HfZr7N8 (space group P-6m2) by DFT-HSE06 -> C<sub>33</sub> 579.5 GPa, C<sub>44</sub> 123.8 GPa, ν<sub>VRH</sub> 0.246
Al<sub>5</sub>AgSe<sub>8</sub> (space group P-42m, no. 111) by DFT-r2SCAN -> C<sub>33</sub> 47.63 GPa, C<sub>44</sub> 17.93 GPa, ν<sub>VRH</sub> 0.285, aggregate compressional wave velocity V<sub>P</sub> 3.954 km s⁻¹, transverse sound velocity v<sub>t</sub> of the polycrystalline aggregate 2.169 km s⁻¹, Debye temperature from elastic wave velocities 246.3 K
LiNaTe (space group P4/nmm, no. 129) by DFT-PBEsol -> C<sub>33</sub> 41.80 GPa, C<sub>44</sub> 14.52 GPa, ν<sub>VRH</sub> 0.249, aggregate compressional wave velocity V<sub>P</sub> 3.547 km s⁻¹, transverse sound velocity v<sub>t</sub> of the polycrystalline aggregate 2.050 km s⁻¹, Debye temperature from elastic wave velocities 233.6 K
In<sub>3</sub>Rh<sub>4</sub>Mg (space group I4/mmm, no. 139) by DFT-PBEsol -> C<sub>33</sub> 246.5 GPa, C<sub>44</sub> 96.66 GPa, ν<sub>VRH</sub> 0.291
Ga<sub>2</sub>Rh<sub>2</sub>Sr (space group P4/nmm, no. 129) by DFT-PBEsol -> C<sub>33</sub> 146.5 GPa, C<sub>44</sub> 35.98 GPa, ν<sub>VRH</sub> 0.353, aggregate compressional wave velocity V<sub>P</sub> 4.475 km s⁻¹, transverse sound velocity v<sub>t</sub> of the polycrystalline aggregate 2.130 km s⁻¹, Debye temperature from elastic wave velocities 269.1 K
PdTi<sub>2</sub>Ge<sub>2</sub> (space group P4/mbm, no. 127) by DFT-PBEsol -> C<sub>33</sub> 198.4 GPa, C<sub>44</sub> 105.6 GPa, highest Γ-point phonon frequency of the simulation cell 319.8 cm^-1, ν<sub>VRH</sub> 0.272, aggregate compressional wave velocity V<sub>P</sub> 5.928 km s⁻¹, transverse sound velocity v<sub>t</sub> of the polycrystalline aggregate 3.316 km s⁻¹
Sn<sub>4</sub>MoNb (space group I4/mcm, no. 140) by DFT-PBEsol -> C<sub>33</sub> 239.8 GPa, C<sub>44</sub> 62.50 GPa, ν<sub>VRH</sub> 0.259
Zn<sub>4</sub>MoTi<sub>5</sub> (space group P4/mmm, no. 123) by DFT-PBEsol -> C<sub>33</sub> 162.5 GPa, C<sub>44</sub> 74.12 GPa, ν<sub>VRH</sub> 0.318, aggregate compressional wave velocity V<sub>P</sub> 5.613 km s⁻¹, transverse sound velocity v<sub>t</sub> of the polycrystalline aggregate 2.897 km s⁻¹, Debye temperature from elastic wave velocities 391.0 K
Ga2CrAlO6 (space group R3) by DFT-r2SCAN -> C<sub>33</sub> 388.6 GPa, C<sub>44</sub> 116.3 GPa, highest Γ-point phonon frequency of the simulation cell 711.1 cm^-1, maximum site-projected spin moment 2.564 μ_B, orbital contribution to the magnetic moment of the most magnetic element -0.023 μ_B, ν<sub>VRH</sub> 0.283
Sn<sub>4</sub>InCu<sub>2</sub>Au (space group P-3m1, no. 164) by DFT-PBEsol -> C<sub>33</sub> 108.3 GPa, C<sub>44</sub> 26.32 GPa, ν<sub>VRH</sub> 0.366, aggregate compressional wave velocity V<sub>P</sub> 3.451 km s⁻¹, transverse sound velocity v<sub>t</sub> of the polycrystalline aggregate 1.589 km s⁻¹, Debye temperature from elastic wave velocities 191.3 K
Zn<sub>4</sub>Ni<sub>2</sub>Y (space group I4/mmm, no. 139) by DFT-PBEsol -> C<sub>33</sub> 259.0 GPa, C<sub>44</sub> 46.42 GPa, ν<sub>VRH</sub> 0.307, aggregate compressional wave velocity V<sub>P</sub> 4.982 km s⁻¹, transverse sound velocity v<sub>t</sub> of the polycrystalline aggregate 2.627 km s⁻¹, Debye temperature from elastic wave velocities 361.0 K
In<sub>3</sub>PdCa<sub>3</sub>Ge<sub>2</sub> (space group P-62m, no. 189) by DFT-PBEsol -> C<sub>33</sub> 100.8 GPa, C<sub>44</sub> 52.35 GPa, ν<sub>VRH</sub> 0.234, aggregate compressional wave velocity V<sub>P</sub> 4.436 km s⁻¹, transverse sound velocity v<sub>t</sub> of the polycrystalline aggregate 2.615 km s⁻¹, Debye temperature from elastic wave velocities 306.1 K